Crystal; Space group; Functional; Result; measured
As1 B5 P4; C222_1, orthorhombic; r2SCAN+rVV10; "modulus of rigidity (G) 166 GPa; Young's modulus 374 GPa"; -
(0001) Ba1 O1 surface; P6_3/mmc, hexagonal; r2SCAN; "semilocal IP 3.07 eV; electron affinity at the semilocal level 0.54 eV"; Ba1 O1 (Fm-3m): ionisation energy 5 eV (photoemission threshold), electron affinity 0.6 eV (approximate, oxide cathode, photoemission and absorption thresholds)